## cubic Cu₆Ni₂O₇ (Fm3̄m, cubic)
r²SCAN results
magnetic moment: 0.23 μB/atom